Task: estimate the HISS result for a platinum-for-iron substitution in ZrFeCo₄ (No. 216) (on 1 of 4 sublattice sites).
Answer: DOS within ~0.4 eV of EF 0.323 states/eV per atom, degree of spin polarisation around EF -10.72 %, net spin magnetic moment per cell 37.83 Bohr magnetons and largest local magnetic moment (spin contribution) 3.428 Bohr magnetons

Q: What does DFT (PBEsol) give for a cobalt-for-germanium substitution (site 1 of 2) in Ge₃N₄ (No. 159) (on 1 of 12 sublattice sites)?
A: The net spin magnetic moment per cell is 1 Bohr magnetons and the largest local magnetic moment (spin contribution) is 0.695 Bohr magnetons.

Task: estimate the WC result for a zinc-for-palladium substitution (11-fold site) in Pd₂P (No. 157) (on 1 of 18 sublattice sites) (remark: doubtful: it includes the strain energy of another functional's geometry).
Answer: substitution energy E_sub 0.68 eV

Q: What does DFT (PBEsol) give for Hf₄Zr₄MoW₃Ir₄ (No. 215)?
A: The V/N is 17.3 A^3/atom.

Q: What does hybrid DFT (HSE06) give for Pt substituting for Pb in rock-salt PbSe (Fm-3m) (1 in 16) (remark: doubtful)?
A: The net spin magnetic moment per cell is 2 Bohr magnetons and the largest local magnetic moment (spin contribution) is 0.939 Bohr magnetons.

Experiment gives bulk LiYF4 (scheelite, I41/a) a band gap of 10.3 eV (single crystal).
Task: estimate the r²SCAN+SOC result for LiYF₄ (001) (No. 88) (5.3 Å thin film).
Answer: calculated minimum vertical band gap 7.802 eV

Task: estimate the SG4 result for a two-dimensional crystal of ordered GeSe₀.₅Te₀.₅ (remark: doubtful).
Answer: IP 3.92 eV

Q: What does DFT (r2SCAN) give for NiCu₅Al₄ (010) (No. 8) (4.1 Å thin film)?
A: The work function Φ is 4.64 eV.

Task: estimate the DFT (r2SCAN) result for Cd₄Zn₂Se₃Te₃ (No. 156).
Answer: a-axis length 4.374 Å and unit cell dimension c 21.58 Å

Task: estimate the DFT (r2SCAN) result for a gold-for-rhodium substitution (site 1 of 4) in Rh₈Pt₃ (No. 12) (on 1 of 24 sublattice sites).
Answer: substitution energy E_sub 0.64 eV

Task: estimate the rev-vdW-DF2 result for ordered Ga₀.₅Al₀.₅Sb (No. 29) (remark: doubtful: it includes the strain energy of another functional's geometry).
Answer: ΔEf -0.06 eV/atom

Q: What does PET-MAD-S 1.6 (machine-learned potential) give for a neutral native sulfur interstitial in Cs₂Cd₂SPo₂ (No. 12) (28-atom supercell, elemental reference states)?
A: The defect formation energy is 0.59 eV.